Calculated properties

We ran BLYP on IrLiSnTi [F-43m, No. 216] (in the LiHfIrSn lattice) and found that its calculated minimum direct energy gap is 1.304 eV.

When Fe2InU [Fm-3m, No. 225] is calculated with PBEsol (remark: doubtful), the frequency of the lowest Γ-point optical mode (negative values denote imaginary frequencies) is -38.89 1/cm.

We ran EAM (force field) on Co3NiCu2 [Amm2] and found that its frequency of the lowest Γ-point optical mode (negative values denote imaginary frequencies) is 170.2 1/cm.

We ran PBEsol+DMFT on CrPd2Rh [P4/mmm, No. 123] and found that its largest persistent d-electron local moment in the paramagnet is 3.854 μB and its largest instantaneous d-shell magnetic moment is 4.035 μB.